* Si(111) whose top-layer Si atoms each carry one H, etch step (*Si)GeH(OH)2 + H2O(g) → *SiH + GeH(OH)3(g) (H2O breaking the last Ge-Si back bond), A = 1.15 nm² per surface cell: transition-state theory on ωB97M-V//r²SCAN+rVV10 with a CCSD(T) cluster correction (remark: r2SCAN+rVV10 missed its lab check on barriers) log10 of the pseudo-first-order rate constant in s⁻¹ per free site, from the gas at 1 Torr and 25 °C -25.6, log10 of the pseudo-first-order rate constant in s⁻¹ per free site, from the gas at 1 Torr and 250 °C -13.8, log10 of the pseudo-first-order rate constant in s⁻¹ per free site, from the gas at 1 Torr and 600 °C -7.4, log10 of the rate coefficient in s⁻¹ for crossing the activation barrier from the adsorbed state, 25 °C -20.2, log10 of the rate coefficient in s⁻¹ for crossing the activation barrier from the adsorbed state, 250 °C -6.3, log10 of the rate coefficient in s⁻¹ for crossing the activation barrier from the adsorbed state, 600 °C 1.1